DFT results

B5Ir11Mg6 (Pmm2, No. 25) by r²SCAN => states at Fermi level with spin-orbit coupling 0.26 per eV per atom, cohesive energy with spin-orbit coupling 5.55 eV/atom
CuF6HgRb2 (I4/mmm, No. 139) by r²SCAN => mean electron mass 1.70 electron masses